DFT results

| Compound | Symmetry | Method | Mean distance from the Ir site to its 12 nearest neighbours [Å] |
|---|---|---|---|
| Ir3Pt2Ag | Cm | PBEsol | 2.742 |